zinc-blende cadmium sulphide, Sr atom occupying a Cd lattice site, best-case growth conditions for incorporation, μ_Sr = -4.89 eV and μ_Cd = -1.61 eV with the elemental standard states as zero; r2SCAN with HSE06 band edges (remark: not checked against measurements); formation energy with Fermi level at valence band top (charge +2) 1.16 eV; formation energy with Fermi level at valence band top (charge 0) 1.01 eV; formation energy with Fermi level in mid gap 1.01 eV
rhombohedral LAO [R-3c, #167], Mo interstitial defect, using elemental reference phases for the atomic chemical potentials; HSE (remark: a lower state may be missing; a hybrid suits this metal reservoir poorly; not checked against measurements); formation energy with Fermi level at valence band top (charge -2) 19.86 eV
ordered Ga0.125Al0.875N [Cm, #8], Au atom occupying an Al lattice site, ordered alloy, Wyckoff position 2a, neighbors: 4 N, mean distance 1.90 Å, optimal growth conditions for incorporation on this site, element-referenced chemical potentials Au: -0.17 eV, Al: -2.23 eV; r2SCAN with HSE06 band edges (remark: not checked against measurements); formation energy with Fermi level at valence band top (charge +2) 5.01 eV; formation energy with Fermi level at valence band top (charge +1) 5.22 eV; formation energy with Fermi level at valence band top (charge 0) 6.51 eV; formation energy with Fermi level at valence band top (charge -1) 8.65 eV; formation energy with Fermi level at valence band top (charge -2) 11.55 eV; formation energy with Fermi level in mid gap 6.03 eV
hexagonal lanthana [P-3m1, #164], N interstitial defect, using elemental reference phases for the atomic chemical potentials; HSE (remark: a lower state may be missing; not checked against measurements); formation energy with Fermi level at valence band top (charge +2) -0.27 eV
Al7BN8 [Cm, #8], Sc atom occupying an Al lattice site, ordered alloy, Wyckoff 4b, NN: 4 N, d_avg = 1.90 Å, growth limit of lowest defect formation energy, Δμ(Sc) = -3.33 eV, Δμ(Al) = -2.23 eV vs. elements; r2SCAN with HSE06 band edges (remark: the host itself is unstable; the chemical potentials are unsure; not checked against measurements); formation energy with Fermi level at valence band top (charge +2) -0.08 eV; formation energy with Fermi level at valence band top (charge 0) 1.23 eV; formation energy with Fermi level at valence band top (charge -1) 5.75 eV; formation energy with Fermi level at valence band top (charge -2) 10.63 eV; formation energy with Fermi level at valence band top (charge -3) 16.12 eV; formation energy with Fermi level in mid gap 1.23 eV
ordered Mg0.125Zn0.875Se [F-43m, #216], Nb atom occupying a Mg lattice site, atomically ordered alloy, growth limit most favourable to defect formation, niobium and magnesium chemical potentials of -0.35 and -1.41 eV, respectively, measured from the elements; r2SCAN with HSE06 band edges (remark: not checked against measurements); formation energy with Fermi level at valence band top (charge +2) -0.43 eV; formation energy with Fermi level at valence band top (charge +1) 0.21 eV; formation energy with Fermi level at valence band top (charge 0) 2.63 eV; formation energy with Fermi level in mid gap 1.46 eV
luzonite-type Ga0.75Al0.25As, Gd atom occupying an Al lattice site, atomically ordered alloy, growth limit most favourable to defect formation, gadolinium and aluminum chemical potentials of -3.61 and -1.25 eV, respectively, measured from the elements; r2SCAN with HSE06 band edges (remark: the guest's 4f shell is frozen; not checked against measurements); formation energy with Fermi level at valence band top (charge +1) 2.79 eV; formation energy with Fermi level at valence band top (charge 0) 2.45 eV; formation energy with Fermi level at valence band top (charge -1) 4.84 eV; formation energy with Fermi level in mid gap 2.45 eV
zinc-blende gallium phosphide [F-43m, #216], Te atom occupying a P lattice site, best-case growth conditions for incorporation, μ_Te = -0.89 eV and μ_P = -1.05 eV with the elemental standard states as zero; r2SCAN with HSE06 band edges (remark: not checked against measurements); formation energy with Fermi level at valence band top (charge +1) -0.28 eV; formation energy with Fermi level at valence band top (charge -1) 4.21 eV; formation energy with Fermi level in mid gap 0.85 eV
MgZnSe2 [P-4m2], Er on Mg's site, an ordered alloy, with chemical potentials relative to the elements of 0 eV for Er and 0 eV for Mg; r2SCAN+rVV10 with HSE06 band edges + a hydrogenic model with r2SCAN's band mass (remark: the guest's 4f shell is frozen; not checked against measurements); formation energy with Fermi level at valence band top (charge 0) 0.57 eV
ferroelectric lithium niobate, Au interstitial defect, at the chemical-potential limit giving the lowest formation energy, Δμ(Au) = 0 eV (elemental reference); r2SCAN with HSE06 band edges (remark: a lower state may be missing; an unsure finite-size correction; not checked against measurements); formation energy with Fermi level at valence band top (charge +4) -5.82 eV
bixbyite scandia, Ta atom occupying a Sc lattice site, at the 24d position, 6 × O at ⟨d⟩ = 2.12 Å, all Δμ = 0 relative to the elements; HSE (remark: a hybrid suits this metal reservoir poorly; not checked against measurements); formation energy with Fermi level at valence band top (charge -2) 15.42 eV
cubic yttria [Ia-3, #206], Co interstitial defect, using elemental reference phases for the atomic chemical potentials; HSE (remark: a lower state may be missing; a hybrid suits this metal reservoir poorly; not checked against measurements); formation energy with Fermi level at valence band top (charge 0) 3.67 eV; formation energy with Fermi level at valence band top (charge -1) 8.75 eV; formation energy with Fermi level at valence band top (charge -2) 14.26 eV
Zn2SnO4 [P4122], Be on Zn's site, on the 4a site with 6 O neighbours at a mean 2.13 Å, in the growth that favours it most, with chemical potentials relative to the elements of -3.15 eV for Be and -0.48 eV for Zn; r2SCAN with HSE06 band edges + a polaron self-interaction correction (remark: not checked against measurements); formation energy with Fermi level at valence band top (charge +1) 0.42 eV
ordered Hf0.5Zr0.5O2 [P21, #4], Fe interstitial defect, atomically ordered alloy, growth limit most favourable to defect formation, iron chemical potential of 0 eV measured from the element; r2SCAN with HSE06 band edges (remark: a lower state may be missing; not checked against measurements); formation energy with Fermi level at valence band top (charge +4) -6.07 eV; formation energy with Fermi level at valence band top (charge +3) -4.86 eV; formation energy with Fermi level at valence band top (charge +2) -2.66 eV; formation energy with Fermi level at valence band top (charge +1) 0.42 eV; formation energy with Fermi level at valence band top (charge 0) 4.59 eV; formation energy with Fermi level at valence band top (charge -1) 8.87 eV
Dy2O3 [Ia-3], interstitial Cl, with the pure elements as reservoirs; HSE (remark: a lower state may be missing; the guest's 4f shell is frozen; not checked against measurements); formation energy with Fermi level at valence band top (charge +2) 1.40 eV
ordered Ga0.75Al0.25P [P-43m, #215], Rh atom occupying a Ga lattice site, atomically ordered alloy, growth limit most favourable to defect formation, rhodium and gallium chemical potentials of -1.3 and -0.59 eV, respectively, measured from the elements; r2SCAN with HSE06 band edges (remark: an unsure finite-size correction; not checked against measurements); formation energy with Fermi level at valence band top (charge -4) 11.33 eV